Calculated properties

## IrMg₃O₆ (No. 146)
DFT (r2SCAN) results
remark: the magnetic order is undecided
net magnetization: 0.00 μB per atom

## CoMoTi₄ (No. 164), double counting: fixed, bands: r2scan, kelvin: 600
r²SCAN+DMFT at 600 K with a fixed double counting, paramagnetic results
DMFT gap in the paramagnetic phase: 0.0 eV
m*/m_band (DMFT): 1.18
Sommerfeld coefficient γ per formula unit from DMFT: 15.9 mJ/(mol K²)
largest persistent on-site moment along one axis in the paramagnetic DMFT solution: 0.13 μ_B
maximum instantaneous local moment along a single axis (DMFT): 1.71 μ_B

## BeMgSe₂(110) (No. 122)
DFT (r2SCAN) results
surface formation energy: 0.51 J/m2

## LiV3O6 (R3)
DFT (r2SCAN) results
V/N: 9.6 Å³ per atom

## BiCuCa(110) (No. 216)
DFT (r2SCAN) results
surface formation energy: 0.76 J/m2

## CsTe2S4 (P1)
hybrid DFT (HSE06) results
theoretical bandgap: 2.31 eV

## AlCr₄GeC₂(10-11) (No. 187)
DFT (r2SCAN) results
surface formation energy: 1.81 J/m2

## orthorhombic SiAs₂
r²SCAN+rVV10 results
bulk modulus B0: 26 GPa

## rock-salt HfN (Fm-3m)
DFT (r2SCAN) results
modulus of rigidity: 166 GPa
E-modulus: 416 GPa
experimental value: shear modulus = 202 GPa (cubic), Young's modulus = 530 GPa (fcc)

## VSi₂O₆ (No. 15)
r²SCAN+U results
theoretical bandgap: 1.03 eV

## antiperovskite Mn3ZnN (Pm-3m)
DFT (r2SCAN) results
modulus of rigidity: 77 GPa
E-modulus: 193 GPa

## NbFeTe₃ (No. 11)
hybrid DFT (HSE06) results
theoretical bandgap: 0.32 eV